First-principles data

RPBE run on N diffusion along the coincidence interface of Ru(0001) with N-terminated wurtzite AlN(000-1), matched at 4:3 surface cells, rotated by 30°, AlN strained by 0.5% and 0.5% (remark: the same calculation in r2SCAN missed its lab check; an idealized interface) finished: segregation energy from its most stable site in bulk Ru (negative if bound) = -0.62 eV
GGA-PBEsol run on Al diffusion along the coincidence interface of Ru(0001) with Ti-terminated TiN(111), matched at 16:13 surface cells, rotated by 13.9°, TiN strained by 0.3% and 0.3% (remark: the same calculation in r2SCAN missed its lab check; an idealized interface) finished: segregation energy from its most stable site in bulk Ru (negative if bound) = -0.32 eV
RPBE run on Co diffusion along the (10-12)[1-210] symmetric tilt grain boundary in hcp Ru (remark: the same calculation in r2SCAN missed its lab check) finished: segregation energy from its most stable site in bulk Ru (negative if bound) = -0.46 eV
GGA-PBEsol run on P diffusion along the coincidence interface of Ru(0001) with O-terminated α-quartz SiO2(0001), matched at 13:4 surface cells, rotated by 13.9°, SiO2 strained by -0.9% and -0.9% (remark: the same calculation in r2SCAN missed its lab check; an idealized interface) finished: segregation energy from its most stable site in bulk Ru (negative if bound) = -1.86 eV
r²SCAN+rVV10 run on Cu diffusion along the coincidence interface of Ru(0001) with two sheets of graphene, matched at 13:16 surface cells, rotated by 13.9°, graphene strained by -1% and -1% (remark: the same calculation in r2SCAN missed its lab check; an idealized interface) finished: segregation energy from its most stable site in bulk Ru (negative if bound) = -1.00 eV